formula & space group & case & functional & remark & result \\
\hline
cubic B₆Ba & Pm3̄m & electrons as charge carriers & r²SCAN + spin-orbit coupling & The undoped crystal's own electrons and holes change the coefficient by 10 μV/K or more up to 10¹⁹ per cm³ at 300 K, up to 10²⁰ at 600 K and up to 10²⁰ at 900 K, and the second set's often at heavier doping and lower temperature too. Those values hang on the gap, and on giving electrons and holes the same relaxation time. r2SCAN usually makes a gap too narrow. HSE06 gives these bands a gap of 0.40 eV & Seebeck coefficient at 600 K (doping 1e+18 per cm³) -3 μV/K; Seebeck coefficient at 600 K (doping 1e+19 per cm³) -27 μV/K; Seebeck coefficient at 600 K (doping 1e+20 per cm³) -113 μV/K \\
monoclinic Cu₂Se₃Zr & C2/m & - & r²SCAN + spin-orbit coupling & The undoped crystal's own electrons and holes change the coefficient by 10 μV/K or more up to 10¹⁸ per cm³ at 600 K and up to 10¹⁹ at 900 K, and the second set's often at heavier doping and lower temperature too. Those values, of which some even have their sign reversed, hang on the gap, and on giving electrons and holes the same relaxation time. r2SCAN usually makes a gap too narrow. HSE06 gives these bands a gap of 1.01 eV & undoped conductivity over relaxation time (best conducting, 300 K) 0.00015 ×10¹⁸ per Ω m s; undoped conductivity over relaxation time (best conducting, 600 K) 0.071 ×10¹⁸ per Ω m s; undoped conductivity over relaxation time (best conducting, 900 K) 0.76 ×10¹⁸ per Ω m s; undoped conductivity over relaxation time (second, 300 K) 4.2e-05 ×10¹⁸ per Ω m s; undoped conductivity over relaxation time (second, 600 K) 0.021 ×10¹⁸ per Ω m s; undoped conductivity over relaxation time (second, 900 K) 0.21 ×10¹⁸ per Ω m s \\